the product complex of the gas-phase ligand exchange Co(Me-amd)2 + AlH3 → CoH(Me-amd) + AlH2(Me-amd) (quartet; Me-amd: N,N'-dimethylacetamidinate) was studied in ωB97X-D3(BJ), where its Co-N bond length (bond that breaks during the reaction) equals 2.02 angstrom, its Mayer bond order (MBO) of the Co–N bond cleaved during the reaction equals 0.46, its Al-H bond length (bond that breaks during the reaction) equals 4.09 angstrom, its Mayer bond order (MBO) of the Al–H bond cleaved during the reaction equals 0.00, its Co–H distance (bond formed in the reaction) equals 1.60 angstrom and its Mayer bond order of the Co–H bond formed in the reaction equals 1.01.